Computed values

AlCr2YO6 in R3, no. 146, R3 atomic arrangement with 100% mixed pairs by PBEsol+U -> net magnetization 0.60 μB per atom
TaFeBa2O6 in P4/mmm, no. 123, -0.8% (001) biaxial strain by HSE06 hybrid DFT (remark: not the ground state) -> net magnetization 0.50 μB per atom
Pd4Pt3Fe8Mn in P4mm, no. 99 by HSE12s -> net magnetization 2.13 μB per atom
GaMn2VO6 in R3, no. 146 by OFR2 -> net magnetization 1.00 μB per atom